compound	case	theory	remark	thermodynamic charge transition level ε(+5/+4) above the valence-band maximum of bixbyite In2O3 [eV]	thermodynamic charge transition level ε(+4/+2) above the valence-band maximum of bixbyite In2O3 [eV]
N_O near the a-Al2O3/bixbyite In2O3(001) interface	at a depth of 7.2 Å from interface 1 in bixbyite In2O3	HISS	one site in one model; the defect moves or rebonds away from this site; an unsure charge correction; the same calculation in HSE06 missed its lab check	0.97	1.95